When Mo2PtAg [Pmm2] is calculated with SevenNet-0 (machine-learned potential), the Voigt–Reuss–Hill shear modulus is 36.93 GPa, the isotropic Young's modulus in the Voigt–Reuss–Hill (VRH) scheme is 105.2 GPa, the ν_H is 0.424, the isotropic aggregate V_P is 4.634 km/s, the aggregate shear-wave velocity V_S is 1.687 km/s and the Θ_D (elastic) is 227.2 K.